DFT results

At the HSEsol level, a (11-20) slab of rhombohedral MgS₂Sc (R-3m) (d_slab = 10.8 Å) shows a theoretical VBM–CBM gap of 0.00 eV. According to EV93, a neutral Ti vacancy (14-fold site) in Ti6NiAl2 (P-62m) (27-atom cell) has an electronic DOS in a window of about ±0.4 eV centered on the Fermi energy of 1.165 states/eV per atom. According to DFT (PBEsol), cubic Al₄Co₈NbTi₃ (Pm-3m) has a formation enthalpy of -0.59 eV/atom. According to DFT (PBEsol), orthorhombic NbRuV₄ (Amm2) has an electronic DOS in a window of about ±0.4 eV centered on the Fermi energy of 0.995 states/eV per atom and a ΔH_mix relative to Nb₅Ru (Cmmm) and V₅Ru (Cmmm) of 39.00 meV/atom. According to EAM (force field), rhombohedral CoNi₃ (R-3m) has an elastic stiffness constant C44 of 68.76 GPa, a ν (Hill average) of 0.307, a longitudinal sound velocity vl (polycrystalline) of 5.663 km s⁻¹, a transverse acoustic velocity vT in polycrystalline form of 2.990 km s⁻¹ and a Debye temperature from elastic constants of 448.0 K. At the hybrid DFT (HSE06) level, a (110) slab of orthorhombic Ba₂N₃P (Cmcm) (d_slab = 10.9 Å) shows a valence band maximum below the vacuum level of 2.78 eV. According to DFT (r2SCAN), Co2AuAgSn4 (P2/m) has a unit-cell edge length a of 5.357 Å, a cell length b of 4.088 Å and a c-axis lattice parameter of 7.090 Å. At the SevenNet-l3i5 (machine-learned potential) level, monoclinic scandium orthoarsenate (ScAsO₄) (P2₁/c) shows a polycrystalline shear modulus in the Voigt-Reuss-Hill approximation of 105.1 GPa, an E_VRH of 262.5 GPa, a highest Γ-point phonon frequency of the simulation cell of 749.9 cm⁻¹, a ν (Hill average) of 0.248, a longitudinal sound velocity vl (polycrystalline) of 8.143 km s⁻¹ and a transverse acoustic velocity vT in polycrystalline form of 4.712 km s⁻¹.